DFT results

We ran optB88-vdW//r2SCAN+rVV10 on an inhibitor layer of acetic acid (bound by AcOH + H* → C2H3O2* + H2) on silicon (100) surface, 2×1 dimer reconstruction, with one hydrogen atom on each dimer atom (in-plane cell area 1.18 nm²) (remark: r2SCAN+rVV10 missed its lab check on layers' densities and losses; this layer may not form) and found that its reaction energy per molecule for raising the grafting density from 0 to 0.8 nm⁻² is -0.83 eV, its reaction energy per molecule for raising the grafting density from 0.8 to 1.7 nm⁻² is -0.91 eV, its reaction energy per molecule for raising the grafting density from 1.7 to 2.5 nm⁻² is -0.89 eV, its reaction energy per molecule for raising the grafting density from 2.5 to 3.4 nm⁻² is -0.97 eV, its reaction energy per molecule for raising the grafting density from 3.4 to 4.2 nm⁻² is -0.85 eV and its reaction energy per molecule for raising the grafting density from 4.2 to 5.1 nm⁻² is -0.90 eV.